First-principles data

Within HSE06, α-quartz SiO₂ is found to have a calculated width of the largest electronic gap close to E_F of 7.697 eV and a calculated gap between the highest occupied and lowest unoccupied levels of 7.697 eV. When SiO2 (P3221) is measured, the band gap is 9.0 eV (quartz, approximate).
a (010)-oriented VMoO₅ surface (Cm) (d_slab = 3.7 Å) was studied in PBEsol, where its electron affinity equals 5.1 eV.
Within PET-OMat-S (machine-learned potential), a (010)-oriented Pb₄SnS₂Se₃ surface (Cm) (d_slab = 6.4 Å) is found to have a γ_surf of 0.4 J m-2.
Ti₅SiCN₃ (Imm2) was studied in PBEsol, where its average nearest-neighbor distance around Si (CN = 6) equals 2.369 Å.
A neutral Pt vacancy in ZrTa2Pt2Se10 (P-3m1) (45-atom cell, from the pure elements) was studied in r2SCAN (remark: doubtful: it includes the strain energy of another functional's geometry), where its formation energy equals 3.4 eV.
A selenium-for-tellurium substitution (Se_Te) (site 3 of 3) in Sc₅GeTe₅ (P-1) (site fraction 1/15) was studied in HSEsol, where its D(E) averaged from about 0.4 eV below to about 0.4 eV above E_F equals 0.245 states/eV per atom.
Within optPBE-vdW, a neutral Pt vacancy (site 1 of 5) in Y3Pt12Ga (P4/mmm) (32-atom cell, from the pure elements) (remark: doubtful: it includes the strain energy of another functional's geometry) is found to have a formation energy of 1.6 eV.
a (100)-oriented W₃MoC₄ surface (Imm2) (d_slab = 4.3 Å) was studied in HSE06, where its D(E) averaged from about 0.2 eV below to about 0.2 eV above E_F equals 0.496 states/eV per atom.